DFT results

When LiAsF<sub>6</sub> [#12] is calculated with DFT-HSE06, the theoretical minimum direct band gap is 8.164 eV.
When TiWSe<sub>2</sub>Te<sub>2</sub> [#156] is calculated with r²SCAN+rVV10 (remark: without LO-TO splitting), the ω<sub>max</sub>(Γ) is 327 cm-1.
We ran DFT-PBEsol on Au2AgAl [Immm] and found that its lowest zone-center optical phonon frequency (negative if imaginary) is 74.24 cm-1.
We ran DFT-PBEsol on MoVCu<sub>2</sub>Ge<sub>4</sub> [#99] and found that its elastic tensor component C<sub>33</sub> is 210.5 GPa, its elastic tensor component C<sub>44</sub> is 86.38 GPa, its Voigt-Reuss-Hill Poisson ratio ν<sub>VRH</sub> is 0.300, its aggregate compressional wave velocity V<sub>P</sub> is 5.510 km/s, its polycrystalline transverse sound velocity is 2.942 km/s and its elastic-constant Debye temperature T<sub>D</sub> is 406.2 K.
When Zr<sub>3</sub>Se<sub>4</sub>Te<sub>2</sub> [#156] is calculated with rVV10, the lowest zone-center optical phonon frequency (negative if imaginary) is 20.34 cm-1.
When CsMg2Cd2P3 [R-3m] is calculated with SCAN+rVV10, the cell volume per atom is 25.0 Å3/atom.
We ran DFT-PBEsol on Sc<sub>2</sub>CSb [#194] and found that its elastic tensor component C<sub>33</sub> is 197.0 GPa, its elastic tensor component C<sub>44</sub> is 60.27 GPa, its Voigt-Reuss-Hill Poisson ratio ν<sub>VRH</sub> is 0.241, its aggregate compressional wave velocity V<sub>P</sub> is 6.050 km/s, its polycrystalline transverse sound velocity is 3.532 km/s and its elastic-constant Debye temperature T<sub>D</sub> is 449.4 K.
When YPb<sub>2</sub> [#63] is calculated with DFT-PBEsol (remark: without LO-TO splitting), the ω<sub>max</sub>(Γ) is 153 cm-1.
When ordered Hf<sub>0.5</sub>Zr<sub>0.5</sub>Zn [#225] is calculated with DFT-HSE06, the D(E) averaged from about 0.2 eV below to about 0.2 eV above E<sub>F</sub> is 0.245 states/eV per atom and the average Fermi velocity is 3.344 10⁵ m/s.
When MgZr2Ti [P4/mmm] is calculated with optB88-vdW, the D(E) averaged from about 0.2 eV below to about 0.2 eV above E<sub>F</sub> is 0.934 states/eV per atom and the average Fermi velocity is 2.778 10⁵ m/s.
When Ru<sub>2</sub>NiAl<sub>3</sub> [#123] is calculated with PET-OMat-S (machine-learned potential), the cell volume per atom is 13.1 Å3/atom.
Experimentally, unstrained Mg2SiO4 (forsterite, Pnma) has a band gap of 8.4 eV (single crystal). We ran HSE12 on Mg2SiO4 [Cmc21] (+1.2% biaxial strain in the (001) plane) and found that its theoretical minimum direct band gap is 7.154 eV.
When TaF<sub>4</sub> [#139] (-1% equibiaxial strain in (001)) is calculated with HSE06+D3(BJ), the D(E) averaged from about 0.2 eV below to about 0.2 eV above E<sub>F</sub> is 0.234 states/eV per atom, the E(ε) − E(0) is 3.211 meV per atom and the mean in-plane normal stress in the tension-positive convention is -3.940 GPa.
We ran r²SCAN-L on Zr<sub>3</sub>Zn [#47] and found that its D(E) averaged from about 0.2 eV below to about 0.2 eV above E<sub>F</sub> is 1.136 states/eV per atom.
We ran PET-OMAD-S (machine-learned potential) on Hf3SnO8 [P-43m] and found that its Voigt–Reuss–Hill shear modulus is 25.30 GPa, its VRH-averaged elastic modulus E is 73.11 GPa, its elastic tensor component C<sub>11</sub> is 255.3 GPa, its elastic tensor component C<sub>12</sub> is 204.3 GPa, its elastic tensor component C<sub>44</sub> is 25.19 GPa and its Voigt-Reuss-Hill Poisson ratio ν<sub>VRH</sub> is 0.445.
We ran DFT-r2SCAN on Ba2TaO4 [I4/mmm] (at 2 GPa) and found that its lowest zone-center optical phonon frequency (negative if imaginary) is 96.02 cm-1.